Simulation summary

According to r2SCAN ΔSCF on r2SCAN+rVV10 geometries, an O atom (in CHFeO2; bonded to C and Fe; accepting an H bond from O; one of 2 alike) of the adsorbed product of the step O-Fe(C5H5)* + HCOOH → O-Fe(O2CH)* + CpH (earlier: FeCp2 binds at O-H and loses Cp as CpH) on α-cristobalite SiO2 (101) with silanol number αOH = 4.9 nm⁻² (single silanols) (adsorbate coverage of 0.61 per nm²) (remark: its lab check passed, but had no case like this; the product may have lower forms; less sure, as electrons probably drifted into a level that the hole pulls down) has a core-level O 1s binding energy (from the vacuum level of the adsorbate-free surface, calibrated to one measured line) of 538.02 eV, a core-level O 1s binding-energy shift (relative to the substrate's own line) of 0.05 eV and a final-state (screening) part of the O 1s shift (relative to the substrate's own line) of -0.03 eV. According to HSE06 ΔSCF on r2SCAN+rVV10 geometries, a surface O atom (bonded to 2 Al, and to Si of the adsorbate; level with the adsorbate-free surface's top heavy atom; one of 2 alike) beside the adsorbed product of the step O-H* + O-SiH3* → (O)2SiH2* + H2 (earlier: SiH3(NiPr2) binds at O-H and loses NiPr2 as HNiPr2) on (0001)-oriented α-Al2O3 with its surface hydroxylated to 15.3 bridging OH per nm² (adsorbate coverage of 0.73 per nm²) (remark: its lab check passed, but had no case like this; the product may have lower forms) has a core-level O 1s binding energy (from the vacuum level of the adsorbate-free surface, calibrated to one measured line) of 534.95 eV and a core-level O 1s binding-energy shift (relative to the substrate's own line) of 0.79 eV. At the PBEsol ΔSCF on r2SCAN+rVV10 geometries level, a surface O atom (bonded to 3 Hf, and to Si of the adsorbate; 1.4 Å below the adsorbate-free surface's top heavy atom) beside the adsorbed product of the step O-SiH2(NHtBu)* + H2O → O-SiH2(OH)* + tBuNH2 (earlier: SiH2(NHtBu)2 binds at O-H and loses NHtBu as tBuNH2) on (-111)-oriented monoclinic HfO2 after surface hydroxylation (2.3 × 10¹⁴ terminal and 2.3 × 10¹⁴ bridging OH groups/cm²) (adsorbate coverage of 0.76 per nm²) (remark: its lab check passed, but had no case like this; the product may have lower forms) shows a core-level O 1s binding energy (from the vacuum level of the adsorbate-free surface, calibrated to one measured line) of 535.85 eV and a core-level O 1s binding-energy shift (relative to the substrate's own line) of 0.50 eV. According to HSE06 ΔSCF on r2SCAN+rVV10 geometries, an O atom (bonded to C, and to 2 La of the surface) of intact adsorbed HCOOH on clean (0001) surface of hexagonal La2O3 (adsorbate coverage of 0.83 per nm²) (remark: its lab check passed, but had no case like this; at best metastable, as a reacted form is lower; a bond of the surface opens; a little less sure, as it converged slowly) has a core-level O 1s binding energy (from the vacuum level of the adsorbate-free surface, calibrated to one measured line) of 535.14 eV. According to r2SCAN ΔSCF on r2SCAN+rVV10 geometries, an O atom (bonded to C; O-C 1.15 Å; one of 2 alike) of intact adsorbed dicobalt hexacarbonyl tert-butylacetylene on bare Rh(111) (coverage 1.01 per nm²) (remark: its lab check passed, but had no case like this; partly dissociated, with a bond stretched by over 18%; at best metastable, as a reacted form is lower; a charge-transfer final state, so the main line may lie higher) has a core-level O 1s binding energy (from the Fermi level, calibrated to one measured line) of 532.14 eV. At the PBEsol ΔSCF on r2SCAN+rVV10 geometries level, a surface O atom (bonded to Ti; accepting an H bond from N, accepting an H bond from O; 0.2 Å below the adsorbate-free surface's top heavy atom) beside the adsorbed product of the step (O)2Ti(NMe2)2* + H2O → (O)2Ti(NMe2)(OH)* + HNMe2 (earlier: Ti(NMe2)4 binds at O-H and loses NMe2 as HNMe2, then the grafted group loses NMe2 as HNMe2 to another O-H) on hydroxyl-covered anatase TiO2(001) with a terminal OH density of 4.7 × 10¹⁴ cm⁻² (adsorbate coverage of 0.78 per nm²) (remark: its lab check passed, but had no case like this; the real surface's full reconstruction is left out; one NMe2 had taken a further hydrogen beforehand, which the equation doesn't show; the product may have lower forms) shows a core-level O 1s binding energy (from the vacuum level of the adsorbate-free surface, calibrated to one measured line) of 535.20 eV and a core-level O 1s binding-energy shift (relative to the substrate's own line) of -0.49 eV. At the r2SCAN ΔSCF on r2SCAN+rVV10 geometries level, an O atom (bonded to C; accepting an H bond from O) of intact adsorbed hexafluoroacetylacetone (enol) on bare Cu2O (111) substrate (adsorbate coverage of 0.81 per nm²) (remark: its lab check passed, but had no case like this; another termination may be more stable; the surface is metastable, as it has a lower form; includes a rearrangement of the slab; at best metastable, as a reacted form is lower; less sure, as electrons probably drifted into a level that the hole pulls down) shows a core-level O 1s binding energy (from the vacuum level of the adsorbate-free surface, calibrated to one measured line) of 536.23 eV, a core-level O 1s binding-energy shift (relative to the substrate's own line) of 0.49 eV and a final-state (screening) part of the O 1s shift (relative to the substrate's own line) of 1.17 eV. At the r2SCAN ΔSCF on r2SCAN+rVV10 geometries level, an O atom (bonded to H and C, and to Ga of the surface; donating an H bond to O) of intact adsorbed EtOH on adsorbate-free β-Ga2O3(010) (adsorbate coverage of 0.73 per nm²) (remark: its lab check passed, but had no case like this; the surface is metastable, as it has a lower form) shows a core-level O 1s binding energy (from the vacuum level of the adsorbate-free surface, calibrated to one measured line) of 538.75 eV, a core-level O 1s binding-energy shift (relative to the substrate's own line) of 2.41 eV, an initial-state part of the O 1s shift (relative to the substrate's own line) of 1.50 eV and a final-state (screening) part of the O 1s shift (relative to the substrate's own line) of 0.91 eV.